Calculated properties

We ran scalar-relativistic LDA on a neutral Fe atom interacting with a neutral Y atom in vacuum (vs. Ecm, classical scattering on the repulsive part of V(r), lowest state found) (remark: not checked against measurements) and found that its momentum-transfer cross section (at 100 eV) is 3.51 Å², its momentum-transfer cross section (at 300 eV) is 2.31 Å², its momentum-transfer cross section (at 1000 eV) is 1.33 Å² and its momentum-transfer cross section (at 3000 eV) is 0.686 Å².